| formula | space group | theory | result |
|---|---|---|---|
| ZrIn5 | P4/mmm | r2SCAN | formation energy -0.09 eV/atom |
| CuAu5 | P4/mmm | r2SCAN | colour CIELAB (L*) 82; colour CIELAB (a*) 8; colour CIELAB (b*) 14; colour CIELAB (C*) 16 |
| NH4Sn(C2O4)F | P2_1/c | r2SCAN+rVV10 | energy above hull 99 meV/atom; cohesive energy 4.61 eV/atom; density 2.95 g/cm³; formation energy with spin-orbit coupling -1.126 eV/atom |
| C16H28CuN4O14 | P-1 | r2SCAN+rVV10 | electron density of states mass 11 m_e; effective density of conduction states at 300 K 9.1e+20 per cm³; distance to the next conduction band of its spin 0.94 eV; distance to the conduction bottom of the other spin 0.96 eV; hole mass 8.6 m_e; hole density of states mass 6.3 m_e |
| Ga2Zn2Ba3 | C2/m | r2SCAN | formation energy -0.32 eV/atom |
| strontium hafnium sulfide | Pmc2_1 | r2SCAN | field gradient Vzz (Sr) 6.73 ×10²¹ V/m²; field gradient's asymmetry (Sr) 0.76; quadrupole coupling size (Sr) 49.7 MHz; highest NQR line (Sr) 7.87 MHz; field gradient Vzz (Hf) 7.88 ×10²¹ V/m²; field gradient's asymmetry (Hf) 0.01 |
| GaIn2As3 | I-4m2 | r2SCAN+rVV10 shifted to the HSE06 gap | theoretical onset above band gap 0.11 eV; onset of direct absorption at 10 per μm 2.16 eV; direct absorption at 589 nm 9.1 per μm; efficiency of an ideal solar cell 0.5 μm thick by direct absorption 17.0 % |
| IrRuBa2Si2 | P-4m2 | r2SCAN+rVV10 | resistivity times mean free path along worst axis 34.5 ×10⁻¹⁶ Ω m²; spin polarisation of current 53 % |